CoPtSn8 [C222] was studied in WC (remark: doubtful: it includes the strain energy of another functional's geometry), where its energy of mixing ΔE_mix (reference states: PtSn4 and CoSn4, both in space group Ccce) equals -9.714 meV atom⁻¹.